α-PbO$_{2}$-type TiO$_{2}$ supercell (8 formula units) containing 1 S on the O sublattice, vanishing stress tensor
functional: PBEsol
remark: the same calculation in r2SCAN+rVV10 missed its lab check; functionals give different forms of the α-PbO2-type cell; these methods wrongly put other TiO2 phases below rutile; the α-PbO2-type cell's phonons weren't tested
total energy referenced to the rutile polymorph: -20.5 meV per formula unit

Ge-substituted anatase TiO$_{2}$ (2 Ge on Ti sites per 8 formula units), single quasirandom configuration, fully relaxed at zero pressure
functional: PBEsol
remark: the same calculation in r2SCAN+rVV10 missed its lab check; these methods wrongly put other TiO2 phases below rutile
total energy referenced to the rutile polymorph: -27.5 meV per formula unit

brookite TiO2 with 2 Sn for Ti in 8 formula units, one quasi-random cell, stress-free
functional: PBEsol
remark: the same calculation in r2SCAN+rVV10 missed its lab check; these methods wrongly put other TiO2 phases below rutile; the brookite cell's phonons weren't tested
total energy referenced to the rutile polymorph: -1.4 meV per formula unit

gallium- and chlorine-doped TiO$_{2}$ anatase (2 Ga in place of titanium and 2 Cl in place of oxygen in 8 formula units), most stable configuration found, fully relaxed cell
functional: r2SCAN+rVV10
remark: this method missed its lab check; the anatase cell is probably only metastable; these methods wrongly put other TiO2 phases below rutile
total energy referenced to the rutile polymorph: 11.2 meV per formula unit